Simulation summary

Crystal; Symmetry; Case; Method; Remark; Result
Ba2CN2Br2; C2/m, no. 12; neutral bromine self-interstitial (Br(i)), 28-atom simulation cell; r²SCAN; -; "calculated widest gap near the Fermi level 4.218 eV; calculated gap between filled and empty levels 0.000 eV"
NbLa2O5; I4/m, no. 87; -; HSE; -; "calculated widest gap near the Fermi level 2.566 eV; calculated gap between filled and empty levels 2.566 eV"
La2SeF2Cl2; R-3m, no. 166; neutral lanthanum-site vacancy (V(La)), 28-atom simulation cell; optB88-vdW; doubtful: the cell, or its vacuum, may be too small for this result; "calculated widest gap near the Fermi level 1.597 eV; calculated gap between filled and empty levels 0.189 eV"
ordered In0.5Al0.5P0.875As0.125; Pm, no. 6; neutral indium-site vacancy (V(In)) (site 3 of 4), 32-atom simulation cell; TASK; -; "calculated widest gap near the Fermi level 1.743 eV; calculated gap between filled and empty levels 0.000 eV"
Ga2AlBN4; P-42m; In substituting for B, 1 in 4; HISS+SOC; -; "calculated widest gap near the Fermi level 4.742 eV; calculated gap between filled and empty levels 4.742 eV"
RbCrS2O8; P-3; V substituting for S, 1 in 6; HSE; -; "calculated widest gap near the Fermi level 3.597 eV; calculated gap between filled and empty levels 0.951 eV; net spin moment of the cell 8 μB; largest spin moment on one atom 2.389 μB"
KH4MnO2Cl3; P-1, no. 2; neutral interstitial helium (He(i)), 44-atom simulation cell; r2SCAN0; -; "calculated widest gap near the Fermi level 6.298 eV; calculated gap between filled and empty levels 6.298 eV; net spin moment of the cell 20 μB; largest spin moment on one atom 4.620 μB"
Sb3O4Cl; P2/c, no. 13; -; DFT-LDA; -; "calculated widest gap near the Fermi level 2.765 eV; calculated gap between filled and empty levels 2.765 eV"
HfTi5N4O6; Cm; Ge substituting for Ti (site 2 of 5), 1 in 15; optPBE-vdW; -; "calculated widest gap near the Fermi level 1.798 eV; calculated gap between filled and empty levels 1.798 eV"
SnInBr3; R3c, no. 161; manganese-on-indium substitution (Mn(In)), substituted fraction x = 1/6; r²SCAN; -; "calculated widest gap near the Fermi level 1.316 eV; calculated gap between filled and empty levels 0.000 eV"
BeNaAs; P63/mmc, no. 194; neutral arsenic self-interstitial (As(i)), 54-atom simulation cell; vdW-DF2; -; "calculated widest gap near the Fermi level 1.411 eV; calculated gap between filled and empty levels 0.000 eV"
Zn4Hg2S5Se; P3m1, no. 156; -; HSE; -; "calculated widest gap near the Fermi level 1.679 eV; calculated gap between filled and empty levels 1.679 eV"